First-principles data

amorphous indium gallium oxide with an atomic In:Ga ratio of 1:1, O atom (neighbours Ga at 2.01 Å (which has 5 O), In at 2.12 Å (5 O), In at 2.16 Å (5 O), In at 2.32 Å (5 O); 2.4 Å from the defect) at an O vacancy (charge +2; the missing O was bonded to 1 In and 2 Ga; nearest metals Ga at 1.9 Å, Ga at 2.1 Å, In at 2.4 Å, In at 3.4 Å and In at 3.6 Å) / DFT-r2SCAN (remark: such values missed their lab check; a learned potential made the glass) / ¹⁷O quadrupolar coupling constant C_Q -1.68 MHz / EFG tensor asymmetry 0.71
one Sn adatom on a single-layer h-BN sheet, unreacted adsorbed state / HSE06+D3(BJ)//r2SCAN+rVV10 (remark: the same calculation in r2SCAN+rVV10 missed its lab check) / adsorption energy relative to the isolated gas-phase atom (positive = exothermic) 0.59 eV
reaction [VO(H2O)5]²⁺ + C2O4²⁻ ⇌ [VO(C2O4)(H2O)3] + 2 H2O in aqueous solution, ligand, in any protonation state: oxalate / ωB97M-V/SMD//B3LYP-D4 with 12 explicit outer waters (remark: this method missed its lab check; the method's mean absolute error on like measurements is 2.5 log units; a structure keeps a stray imaginary mode) / log K for binding at 25 °C 11.1 / ΔrG° at 25 °C -63.5 kJ/mol
an O vacancy near the interface of Hf0.5Zr0.5O2/SiO2 on Si(001), 1.1 Å into the amorphous Hf0.5Zr0.5O2 from interface 2, the first interface of SiO2 with Hf0.5Zr0.5O2, at a site bonded to 1 Hf + 2 Zr / DFT-HSE06 (remark: one site in one model; a metastable level; not converged with the cell's size; a lower structure may be missing; this method missed its lab check) / defect level (+2/+1) above EV of silicon 0.94 eV / E_CBM(Si) − ε(+2/+1) 0.18 eV / +2/+1 trap level above the valence band edge of amorphous SiO2 4.42 eV / Ec − E(+2/+1), amorphous SiO2 3.06 eV / +2/+1 trap level above the valence band edge of amorphous Hf0.5Zr0.5O2 4.06 eV / Ec − E(+2/+1), amorphous Hf0.5Zr0.5O2 1.25 eV